formula, symmetry, theory, remark, result
La3Hf2ScGa6, No. 65, BLYP, doubtful: it includes the strain energy of another functional's geometry, formation energy per atom -0.4 eV atom⁻¹
Cu6Si2N, No. 225, r2SCAN-L, -, cell volume per atom 12 Å³/atom